compound  space group  theory  computed band gap [eV]
ordered Hf2Sc0.5Ga0.5N  P-6m2, No. 187  HSE06  0.0